Calculated properties

compound, space group, case, theory, remark, result
titanium (Ti), "P63/mmc, no. 194", "free-standing wire, 1.03 nm across and running along [2-1-10],, 14 atoms/cell, 300 K, I ∥ wire axis", RPBE on rescaled r2SCAN geometries, not checked against measurements; a lower magnetic state may have been missed, ballistic conductance 8.19 G₀; ballistic conductance per cross-sectional area 0.753 ×10¹⁵ S/m²; ratio to the bulk's ballistic conductance per area 1.21; ratio to the bulk's conductivity (at the same constant relaxation time) 0.966; share of the ballistic conductance in the majority spin channel 60 %
palladium monosilicide (PdSi), "Pnma, no. 62", "free-standing wire, 0.93 nm across and running along [001],, 28 atoms per unit cell, composition Pd14Si14, T = 300 K, transport along the wire axis", PBEsol on rescaled r2SCAN geometries, not checked against measurements; partly reconstructed from the ideal cut, ballistic conductance 1.99 G₀; ballistic conductance per cross-sectional area 0.231 ×10¹⁵ S/m²; ratio to the bulk's ballistic conductance per area 0.498; ratio to the bulk's conductivity (at the same constant relaxation time) 0.207
HfN, Fm-3m, "free-standing 1.02 nm diameter [100] nanowire, 32 atoms per repeat, as Hf16N16, 300 K, current along the wire", RPBE on rescaled r2SCAN geometries, not checked against measurements, ballistic conductance (Fermi level shifted by -0.2 eV) 9.10 G₀; ballistic conductance (Fermi level shifted by -0.1 eV) 9.18 G₀; ballistic conductance (Fermi level shifted by +0.1 eV) 11.0 G₀; ballistic conductance (Fermi level shifted by +0.2 eV) 12.1 G₀
Cu3Al, "Pmmn, no. 59", "free-standing wire, 0.49 nm across and running along [001],, stoichiometry Al2Cu5, 7 atoms per cell along the wire, b longer than a, T = 300 K, current ∥ wire axis", RPBE on rescaled r2SCAN geometries, "not checked against measurements; partly reconstructed from the ideal cut; run without spin, though it may be magnetic", ballistic conductance 2.89 G₀; ballistic conductance per cross-sectional area 1.13 ×10¹⁵ S/m²; ratio to the bulk's ballistic conductance per area 1.21; ratio to the bulk's conductivity (at the same constant relaxation time) 0.663
platinum dialuminide (PtAl2), "Fm-3m, no. 225", "free-standing wire, 0.46 nm across and running along [110],, 4 atoms per unit cell, composition Al3Pt, T = 300 K, transport along the wire axis", PBEsol on rescaled r2SCAN geometries, not checked against measurements, ballistic conductance 3.98 G₀; ballistic conductance per cross-sectional area 1.88 ×10¹⁵ S/m²; ratio to the bulk's ballistic conductance per area 2.11; ratio to the bulk's conductivity (at the same constant relaxation time) 1.59
tantalum carbide (TaC), "Fm-3m, no. 225", "free-standing wire, 0.43 nm across and running along [111],, 10 atoms per unit cell, composition Ta5C5, T = 300 K, transport along the wire axis", RPBE on rescaled r2SCAN geometries, "not checked against measurements; partly reconstructed from the ideal cut; very sensitive to the Fermi level; run without spin, though it may be magnetic", ballistic conductance 1.07 G₀; ballistic conductance per cross-sectional area 0.565 ×10¹⁵ S/m²; ratio to the bulk's ballistic conductance per area 0.504; ratio to the bulk's conductivity (at the same constant relaxation time) 0.378
osmium monosilicide (OsSi), "Pm-3m, no. 221", "free-standing wire, 0.94 nm across and running along [100],, 16 atoms per unit cell, composition Os8Si8, T = 300 K, transport along the wire axis", PBEsol + non-self-consistent spin-orbit coupling on rescaled r2SCAN geometries, "not checked against measurements; functionals differ widely on its moments; its moments gain little, and may vanish with more k-points", ballistic conductance (Fermi level shifted by -0.2 eV) 7.79 G₀; ballistic conductance (Fermi level shifted by -0.1 eV) 7.87 G₀; ballistic conductance (Fermi level shifted by +0.1 eV) 6.11 G₀; ballistic conductance (Fermi level shifted by +0.2 eV) 7.14 G₀
Pt2Si, I4/mmm, "free-standing 0.45 nm diameter [100] nanowire, 4 atoms per repeat, as Pt2Si2, 300 K, current along the wire", PBEsol + non-self-consistent spin-orbit coupling on rescaled r2SCAN geometries, "not checked against measurements; gapped, so only thermal carriers conduct and the value is very unsure", ballistic conductance 0.583 G₀; ballistic conductance per cross-sectional area 0.290 ×10¹⁵ S/m²; ratio to the bulk's ballistic conductance per area 0.604; ratio to the bulk's conductivity (at the same constant relaxation time) 0.212
Al3Hf, "I4/mmm, no. 139", "free-standing wire, 0.97 nm across and running along [110],, D0_22, 24-atom repeat unit (Al18Hf6), T = 300 K, axial transport", PBEsol on rescaled r2SCAN geometries, not checked against measurements, ballistic conductance 4.94 G₀; ballistic conductance per cross-sectional area 0.522 ×10¹⁵ S/m²; ratio to the bulk's ballistic conductance per area 1.13; ratio to the bulk's conductivity (at the same constant relaxation time) 0.457
cobalt (Co), "Fm-3m, no. 225", "free-standing wire, 0.47 nm across and running along [111],, 10 atoms/cell, 300 K, I ∥ wire axis", r2SCAN on rescaled PBEsol geometries, not checked against measurements; partly reconstructed from the ideal cut; a lower magnetic state may have been missed; the density wasn't fully converged, ballistic conductance (Fermi level shifted by -0.2 eV) 2.33 G₀; ballistic conductance (Fermi level shifted by -0.1 eV) 2.39 G₀; ballistic conductance (Fermi level shifted by +0.1 eV) 2.02 G₀; ballistic conductance (Fermi level shifted by +0.2 eV) 1.77 G₀
zirconium trialuminide (Al3Zr), "I4/mmm, no. 139", "free-standing wire, 0.96 nm across and running along [110],, Strukturbericht D0₂₃, 24 atoms per translational repeat, stoichiometry Al18Zr6, at 300 K, longitudinal current", PBEsol on rescaled r2SCAN geometries, not checked against measurements; functionals differ widely on its moments, ballistic conductance 3.54 G₀; ballistic conductance per cross-sectional area 0.377 ×10¹⁵ S/m²; ratio to the bulk's ballistic conductance per area 0.868; ratio to the bulk's conductivity (at the same constant relaxation time) 0.266